Computed values

When CaCu2O4 (I41/a) is calculated with r²SCAN+U, the compression modulus is 131 GPa.

We ran r²SCAN on MgTiN2 (R-3m) and found that its calculated E_P at the smallest direct gap is 2.32 eV.

When CdSn2As2 (I41/amd) is calculated with r²SCAN, the G-modulus is 20 GPa and the elastic modulus is 52 GPa.

When Sr2Al7Ge (P4mm) is calculated with linear response in r²SCAN, the electron-phonon coupling constant λ (r2SCAN) is 0.48.

We ran r²SCAN on AlSiCN (Pmn21) (temperature: 300) and found that its κ_L,c(300 K) from DFT (r2SCAN) + phonon BTE is 234.25 W/(m K).

When the (112) surface of Cu4TiTe4 (I-42m) is calculated with r²SCAN, the surface energy is 0.5 J m⁻².

We ran r²SCAN on monoclinic NbTe2 (C2/m) and found that its principal plasma energy ratio ħω_p,mid/ħω_p,max is 0.51, its total solar absorptance of a smooth, flat surface is 54 %, its light transmittance τ_v of a layer of thickness 10 nm under daylight illumination is 33 %, its −ε_1/ε_2 at 633 nm is 0.00, its reflectance (633 nm) is 43 % and its polarization contrast in reflectance at 633 nm is 13 points.

When K4Fe2O5 (P21/c) is calculated with r²SCAN with the gap of HSE06, with independent particles, the imaginary part of the film's refractive index at 248 nm is 0.36 and the refractive index n of the film at 248 nm is 2.34.

When FeSbO4 (Cmmm) is calculated with r²SCAN+U, the compression modulus is 203 GPa.

When Ag2Ga2SeS3 (C2) (temperature: 600, bands: hse06, carriers: holes, doping: 19) is calculated with AMSET without the carriers' screening of phonons (r²SCAN's bands fitted to HSE06's, without spin-orbit coupling), the AMSET-calculated hole mobility μ_h at 600 K is 7 cm²/Vs, the AMSET hole mobility along the second-best axis at 600 K is 6 cm²/Vs, the polar optical phonon (POP) fraction of intrinsic hole scattering at 600 K is 91 %, the 1/τ_POP (holes, pure crystal, 600 K) is 203.4 per ps, the hole mobility at p = 10¹⁹ cm⁻³ and 600 K (AMSET) is 6 cm²/Vs and the AMSET electrical conductivity at 600 K for a hole concentration of 10¹⁹ cm⁻³ is 9 S/cm.

We ran MPB, on r²SCAN with the gap of HSE06 on Ba3GeO5 (I4/mcm) and found that its shortest wavelength with anomalous dispersion in a waveguide is 614 nm.

We ran r²SCAN with the coupling to phonons on Nb3B2 (P4/mbm) and found that its electronic heat capacity coefficient calculated with r2SCAN, after any correction for spin-orbit interaction is 3.86 mJ/(mol K²).

We ran r²SCAN on Li3AuTl2 (P3m1) and found that its root mean square Fermi velocity is 9.88 10⁵ m/s, its Drude plasma frequency for E ∥ a is 5.78 eV, its ω_p,b is 5.78 eV and its plasma frequency ω_p along c is 6.82 eV.

We ran r²SCAN+rVV10 on CaAu3Ge (P4/nmm) and found that its current spin polarization (I_maj − I_min)/(I_maj + I_min) is 0.00 %, its root mean square Fermi velocity is 6.12 10⁵ m/s, its smallest unscreened plasma frequency for any polarisation direction is 4.39 eV, its resistivity × mean free path (ρλ) is 15.9 10⁻¹⁶ Ω m², its product of bulk resistivity and mean free path along the most favourable axis is 13.1 10⁻¹⁶ Ω m² and its ρλ figure of merit along the least favorable axis is 17.8 10⁻¹⁶ Ω m².

When La3YSc4O12 (Pm) is calculated with HSE06, the heat of formation is -3.7 eV per atom.

When HgCdSeS (R3m) is calculated with r²SCAN+rVV10, the heat of formation is -0.5 eV per atom.